Calculated properties

Q: What does r2SCAN+rVV10 give for a shorted capacitor of tetragonal (P4mm) PbTiO3 (001) between Pt(001) electrodes (17 cation planes thick, ending in TiO2, at -2% biaxial strain, fcc Pt strained to fit the film, abrupt single-domain model, planes counted from the interface that the polarization points away from) (remark: not checked against measurements)?
A: The mean net Bader charge on the cations of cation layer 13 is 2.27 e, the mean net Bader charge on the cations of cation layer 14 is 1.42 e, the mean net Bader charge on the cations of cation layer 15 is 2.27 e, the mean net Bader charge on the cations of cation layer 16 is 1.44 e and the mean net Bader charge on the cations of cation layer 17 is 2.12 e.

Q: What does r2SCAN with half a core hole give for an O atom (of a hydroxyl; neighbours Ga at 1.87 Å (which has 4 O), Zn at 1.98 Å (4 O); H at 0.987 Å; 0.99 Å from the defect) at interstitial H (charge +1; as a hydroxyl; nearest metals Zn at 2.4 Å, Ga at 2.4 Å, In at 2.4 Å, Ga at 2.8 Å and In at 2.8 Å) in amorphous phase of In-Ga-Zn-O with 1:2:1 cation stoichiometry (remark: such values missed their lab check; a learned potential made the glass)?
A: The shift in the O K-edge absorption threshold with respect to the same atom without the defect is 1.95 eV and the O K-edge NEXAFS centroid shift referenced to the same atom without the defect is 1.42 eV.